[r2SCAN] Ti₆O (space group P3̄1m): density of states N(E) averaged over approximately EF ± 0.2 eV = 0.684 states/eV per atom
[TM] Ca₂Pd₃As (space group R3̄m): density of states N(E) averaged over approximately EF ± 0.2 eV = 0.459 states/eV per atom
[HSEsol] Pd₂NiSi₄ (space group R3̄m): density of states N(E) averaged over approximately EF ± 0.2 eV = 0.267 states/eV per atom
[optB86b-vdW] MgRh₅P (space group P4/mmm), at the lattice parameters of MgPt₅P: density of states N(E) averaged over approximately EF ± 0.2 eV = 1.140 states/eV per atom
[SCAN] Cr₂Mn₃Al (space group P4/mmm): density of states N(E) averaged over approximately EF ± 0.2 eV = 0.467 states/eV per atom
[r2SCAN] Pb2Sn2AsSb3 (space group C2/m): density of states N(E) averaged over approximately EF ± 0.2 eV = 0.546 states/eV per atom
[mBEEF] TaMnGe (space group P6̄2m): density of states N(E) averaged over approximately EF ± 0.2 eV = 0.780 states/eV per atom, spin polarisation of the electronic states near the Fermi level = -34.26 %, highest spin moment of any atom = 3.031 μB
[r2SCAN] Cd₄ZnGaN₂ (space group P6̄m2), at the lattice parameters of Co₄ZnGaN₂: density of states N(E) averaged over approximately EF ± 0.2 eV = 0.393 states/eV per atom, isotropic shear modulus μ (Hill approximation) = 77.57 GPa, aggregate Young's modulus Y (VRH) = 223.1 GPa, elastic stiffness coefficient c11 = 605.2 GPa, elastic stiffness coefficient c12 = 555.9 GPa, elastic stiffness coefficient c13 = 596.1 GPa
[PBEsol] HfZrB₄ (space group P6/mmm), -3% equibiaxial strain in (101̄0), other strain components zero: density of states N(E) averaged over approximately EF ± 0.2 eV = 0.097 states/eV per atom, strain-induced change in total energy = 40.40 meV atom⁻¹, average in-plane stress (tensile positive) = -23.11 GPa
[LDA] Nb2ZnAl3 (space group R-3m): density of states N(E) averaged over approximately EF ± 0.2 eV = 0.291 states/eV per atom
[mBEEF] MnAgCuAl (space group F4̄3m): density of states N(E) averaged over approximately EF ± 0.2 eV = 0.343 states/eV per atom, ⟨vF⟩ = 8.133 10⁵ m/s, spin polarisation of the electronic states near the Fermi level = -24.20 %, highest spin moment of any atom = 3.955 μB
[OFR2] Hf₃S₅Te (space group P3m1), +4.5% shear, axes [112̄0] and [0001]: density of states N(E) averaged over approximately EF ± 0.2 eV = 0.199 states/eV per atom
[LDA] PbGe₃C₂ (space group P3m1), biaxial ε∥ = -0.75%, (112̄0) plane: density of states N(E) averaged over approximately EF ± 0.2 eV = 0.121 states/eV per atom
[PBEsol] Zr₂Ta₂C₃ (space group C2/m), +1.5% shear, axes [001] and [010]: density of states N(E) averaged over approximately EF ± 0.2 eV = 0.288 states/eV per atom, strain-induced change in total energy = 1.543 meV atom⁻¹, shear stress σs = 2.461 GPa
[AM05] Sc₂ZnCoGa₄ (space group Amm2): density of states N(E) averaged over approximately EF ± 0.2 eV = 0.403 states/eV per atom
[PBEsol] Rh4CuAl3 (space group R-3m), +1% uniaxial strain along [1-100], other dimensions held: density of states N(E) averaged over approximately EF ± 0.2 eV = 0.372 states/eV per atom, strain-induced change in total energy = 1.385 meV atom⁻¹, σ (uniaxial, tension positive) = 3.505 GPa